Computed values

Within DFT (r2SCAN), AlSb(BO$_{3}$)$_{2}$ [R$\bar{3}$] (element: Al) is found to have an Al EFG V$_{zz}$ of -0.02 10²¹ V/m², an aluminum quadrupole asymmetry parameter of 0.00, a ²⁷Al nuclear quadrupole coupling constant C$_{Q}$ of 0.07 MHz and a highest ²⁷Al NQR frequency of 0.02 MHz.
Within DFT (r2SCAN), Ba$_{3}$Al$_{2}$C$_{3}$ [P$\bar{6}$2m] is found to have an Al EFG V$_{zz}$ of 5.33 10²¹ V/m², an aluminum quadrupole asymmetry parameter of 0.00 and a ²⁷Al nuclear quadrupole coupling constant C$_{Q}$ of 18.90 MHz.